[r2SCAN+rVV10] amorphous HfO₂ with a surface OH density of 6.7 nm⁻², Cl atom (bonded to Hf, and to Hf of the surface) of intact adsorbed HfCl4, coverage 0.84 per nm² (remark: one small patch, and a learned potential made the glass): interatomic distance between bonded Cl and Hf atoms = 2.51 Å, length of the Cl-Hf bond to the substrate = 2.75 Å, height h above the top non-H atom of the adsorbate-free slab = -0.5 Å
[r2SCAN+rVV10] β-Si₃N₄(0001) surface with 6.0 NH₂ and 6.0 NH groups per nm², Cl atom (bonded to Hf; accepting an H bond from N; one of 3 alike) of intact adsorbed HfCl4, coverage 0.67 per nm²: interatomic distance between bonded Cl and Hf atoms = 2.36 Å, H-to-acceptor distance in the hydrogen bond received from nitrogen = 2.59 Å, height h above the top non-H atom of the adsorbate-free slab = 2.1 Å
[r2SCAN+rVV10] hydroxylated α-cristobalite SiO₂(101) (single silanols, 4.9 OH/nm²), Cl atom (in Cl3HHfLaO2; bonded to Hf; one of 2 alike) of the adsorbed product of the step La-O-H* + HfCl4 → La-O-HfCl3* + HCl (earlier: LaCp3 binds at O-H and loses Cp as CpH, then H2O replaces the grafted group's Cp with OH, releasing CpH (twice)), coverage 0.61 per nm² (remark: the product may have lower forms): interatomic distance between bonded Cl and Hf atoms = 2.36 Å, height h above the top non-H atom of the adsorbate-free slab = 2.6 Å